Crystal & Symmetry & Case & Method & Remark & Result \\
\hline
CdZn2S3 & R3 & -1% biaxial strain in the (0001) plane & HSE06@PBE & - & calculated electronic band gap 2.6 eV \\
GeSi2O6 & C222 & +0.5% biaxial strain in the (001) plane & HSE06@PBE & - & calculated electronic band gap 6.7 eV \\
Pd2InSb & Pmma & - & PBE & - & density ρ 8.960 g/cm3; ⟨dNN⟩ 2.758 Å; lattice constant a 5.623 Å; lattice parameter b 4.186 Å; unit-cell parameter c 7.077 Å; mean Pd-site bond distance (CN = 8) 2.781 Å \\
GaInPSb & C2/m & - & PET-OMat-S (machine-learned potential) & - & formation enthalpy 0.1 eV atom⁻¹ \\
LaBiTi2O6 & P4/mmm & - & PBEsol & - & volume 12 Å^3/atom \\
SrCaHfTaO6 & I-4 & - & PW91 & doubtful: it includes the strain energy of another functional's geometry & formation enthalpy -3.1 eV atom⁻¹ \\
HfWO5 & I4mm & - & vdW-DF-cx & - & calculated minimum direct energy gap 1.449 eV \\
Cu3In4 & I4/mmm & +1.5% biaxial strain in the (100) plane & r2SCAN & - & calculated electronic band gap 0.0 eV \\
Ga4B3P7 & Cm & - & PBE & - & effective mass of electrons 0.34 mₑ \\
In4NPAs2 & P-42m & at 2 GPa & PBEsol & - & lattice constant a 5.693 Å; unit-cell parameter c 5.715 Å; density ρ 5.864 g/cm3; ⟨dNN⟩ 2.349 Å; minimum first-shell distance around P 2.526 Å; longest center-to-vertex distance in the P coordination polyhedron 2.526 Å \\
Ge5Si11 & Pm & - & MACE-MPA-0 (machine-learned potential) & - & volume 21 Å^3/atom \\
W3MoO12 & Amm2 & -2.4% uniaxial strain along [010] & PBE & - & volume 14 Å^3/atom \\
K2Na3Br5 & I4/mmm & - & PET-MAD-S 1.6 (machine-learned potential) & - & wavenumber of the lowest-lying optical phonon at the Brillouin zone centre (negative if imaginary) 30.59 1/cm \\
MgFeO2 & P4/mmm & - & PBE & - & formation enthalpy -1.6 eV atom⁻¹ \\
In6N5P & P3m1 & - & GFN1-xTB (tight binding) & - & wavenumber of the lowest-lying optical phonon at the Brillouin zone centre (negative if imaginary) 27.43 1/cm \\
KFeCl3 & Pnma & -1.5% biaxial strain in the (010) plane & MACE-MPA-0 (machine-learned potential) & - & strain energy 1.419 meV/atom; mean biaxial stress (tension positive) -0.610 GPa \\
H2MnO2 & - & 2D sheet, +2% biaxial strain in its plane & r2SCAN & without LO-TO splitting & maximum zone-center phonon frequency (no LO-TO splitting) 3843 1/cm \\
TaMoN2 & P-3m1 & - & PET-OMAD-S (machine-learned potential) & - & second-order elastic constant C44 261.0 GPa \\
TaWMo2Si8 & Cmm2 & at 6 GPa & PBEsol & - & density of states N(E) averaged over approximately EF ± 0.4 eV 0.233 states/eV per atom \\
Sc5FeN6 & P-3m1 & - & PBE & - & calculated electronic band gap 0.0 eV \\
Os4GeSi3 & R3 & +3% biaxial strain in the (11-20) plane & PBE & - & calculated minimum direct energy gap 0.318 eV \\
K2PtC2 & P-3m1 & +3% uniaxial strain along [11-20], other dimensions held & r2SCAN & doubtful & effective mass of electrons 0.26 mₑ \\
Cd2AsCl & P3m1 & -1.2% biaxial strain in the (0001) plane & PBE & - & wavenumber of the lowest-lying optical phonon at the Brillouin zone centre (negative if imaginary) 31.88 1/cm \\
Pt4Ge3Si3 & Pm & - & PBEsol & - & lattice constant a 6.140 Å; lattice parameter b 3.357 Å; unit-cell parameter c 16.09 Å; density ρ 10.84 g/cm3; ⟨dNN⟩ 2.434 Å; lattice angle β of the conventional cell 90.06 deg \\